Simulation summary

Calculations on ordered Hf₁.₅Zr₀.₅C (C2/m, no. 12) with OFR2 (remark: doubtful: it includes the strain energy of another functional's geometry) yield an energy relative to the R-3m order of 0.365 meV/atom.
Calculations on SbTeY₂ (P4/mmm, no. 123) with RPA@r2SCAN yield an energy relative to the R-3m order of -5.984 meV/atom.
Calculations on CuInSe2 (Cmmm) (P2/m order with 67% unlike pairs) with PET-OMat-S (machine-learned potential) yield an energy relative to the R-3m order of 16.43 meV/atom.
Calculations on CdPb₂SnTe₄ (R3m, no. 160) (R3m-type order, 20% pairs of dissimilar atoms) with PET-OMAD-S (machine-learned potential) yield an energy relative to the R-3m order of -1.338 meV/atom.
Calculations on LaLuP₂ (R3̄m, no. 166) (P2/m-type order, 50% pairs of dissimilar atoms) with GGA-PBEsol yield an energy relative to the R-3m order of -0.001 meV/atom.
Calculations on Sr2BiI (R-3m) (P2/m order with 50% unlike pairs) with SevenNet-0 (machine-learned potential) yield an energy relative to the R-3m order of 0.000 meV/atom.
With HISS, we obtain for AgAl₄Co₂Ir (C2, no. 5) (remark: doubtful: it includes the strain energy of another functional's geometry) an energy relative to the R-3m order of -23.17 meV/atom.
Calculations on ordered PbS₀.₂₅Te₀.₇₅ (R3̄m, no. 166) (R3m-type order, 12% pairs of dissimilar atoms) with GGA-PBEsol yield an energy relative to the R-3m order of 0.923 meV/atom.
Calculations on N₈Ti₃Y₅ (R3̄m, no. 166) (C2/m-type order, 50% pairs of dissimilar atoms) with LDA (remark: doubtful: it includes the strain energy of another functional's geometry) yield an energy relative to the R-3m order of -0.047 meV/atom.
Calculations on L10 AuPd with r²SCAN yield an energy relative to the R-3m order of -23.11 meV/atom.
Calculations on AgAu₂Ba₄Bi (R3m, no. 160) (R3m-type order, 50% pairs of dissimilar atoms) with HSE12s (remark: doubtful: it includes the strain energy of another functional's geometry) yield an energy relative to the R-3m order of 0.165 meV/atom.
With HSE, we obtain for ordered NaBr₀.₅I₀.₅ (P4/mmm, no. 123) (P2/m-type order, 67% pairs of dissimilar atoms) an energy relative to the R-3m order of 10.79 meV/atom.
With r²SCAN, we obtain for Ba2Ir3Pt (C2/c) (remark: doubtful) an energy relative to the R-3m order of 0.791 meV/atom.
Calculations on Se₈TaZr₃ (P2/m, no. 10) with SevenNet-0 (machine-learned potential) (remark: doubtful: it includes the strain energy of another functional's geometry) yield an energy relative to the R-3m order of 2.585 meV/atom.
With rev-vdW-DF2, we obtain for ordered Hf₀.₇₅Zr₀.₂₅S₂ (P2/m, no. 10) an energy relative to the R-3m order of -0.073 meV/atom.
Calculations on Au2SnSb (Fd-3m) with r²SCAN yield an energy relative to the R-3m order of 0.544 meV/atom.
With HSE, we obtain for CaHfN₂ (R3̄m, no. 166) (ordered, space group P2/m) (remark: doubtful: it includes the strain energy of another functional's geometry) an energy relative to the R-3m order of 0.005 meV/atom.
Calculations on ordered Sn₀.₅Ge₀.₅Se (P4/mmm, no. 123) with GGA-PBEsol yield an energy relative to the R-3m order of 28.62 meV/atom.
Calculations on BiTh (Imma, no. 74) with HSEsol+SOC (remark: doubtful: it includes the strain energy of another functional's geometry) yield an energy relative to the R-3m order of -41.99 meV/atom.
With r²SCAN, we obtain for La2AsBi (Fd-3m) an energy relative to the R-3m order of 0.583 meV/atom.